We ran PBEsol on rescaled r2SCAN geometries on the substitutional Ti-Cl pair (both on Cu sites) in Cu [No. 225] (supercell of 108 sites, pair distance 2.35 Å, ideal sites 2.53 Å apart, 4 shared host neighbours) (remark: the same calculation in r2SCAN missed its lab check on indium's pairs in Cu and Ag) and found that its binding energy (positive for attraction) is 0.243 eV.